DFT results

At the DFT (LDA) level, Sc2MnCuSn4 (Amm2) shows a near-Fermi-level density of states (DOS, window half-width ≈ 0.2 eV) of 0.573 states/eV per atom, a spin polarization near EF of -0.16 % and a largest atomic spin magnetic moment of 2.326 Bohr magnetons.
At the revTPSS level, AgSn (Pm-3m) shows a near-Fermi-level density of states (DOS, window half-width ≈ 0.2 eV) of 0.351 states/eV per atom and a mean Fermi velocity ⟨vF⟩ of 12.39 10⁵ m/s.
At the HISS level, TaWCo3 (Cc) shows a near-Fermi-level density of states (DOS, window half-width ≈ 0.2 eV) of 0.433 states/eV per atom.
According to DFT-PBEsol, Co2PtPd (P4/mmm) (+0.5% axial strain in the [001] direction) has a near-Fermi-level density of states (DOS, window half-width ≈ 0.2 eV) of 1.156 states/eV per atom, a spin polarization near EF of -69.90 %, a largest atomic spin magnetic moment of 1.887 Bohr magnetons, a μ_orb of the most magnetic element of 0.100 Bohr magnetons and an axial stress under uniaxial loading (tensile positive) of 1.090 GPa.